DFT results

| Crystal | Space group | Theory | Average total dielectric constant (electronic + ionic) | Mean polar phonon frequency [meV] | Mean energy of the phonon modes ⟨E$_{ph}$⟩ [meV] | measured |
|---|---|---|---|---|---|---|
| AgCu$_3$In$_4$Te$_8$ | P1 | r²SCAN | 13.7 | 20 | 14 | - |
| Ba$_3$Te$_2$Se | P$\bar{3}$m1 | r²SCAN | 11.6 | 19 | 11 | - |
| calcite-type GaBO$_3$ | - | r²SCAN | 9.6 | 81 | 70 | - |
| SrCa$_2$O$_3$ | P$\bar{3}$m1 | r²SCAN | 15.0 | 66 | 33 | - |
| HfZr3O8 | P1 | r²SCAN | 24.3 | 78 | 46 | - |
| chalcopyrite CdGeP$_2$ | I$\bar{4}$2d | r²SCAN | 13.2 | 38 | 27 | static permittivity 12.02 (chalcopyrite) |
| anti-ReO3 Cu$_3$N | - | r²SCAN | 12.9 | 84 | 33 | - |
| Fe$_3$Al$_2$Si$_3$ | P$\bar{1}$ | r²SCAN | 44.1 | 50 | 39 | - |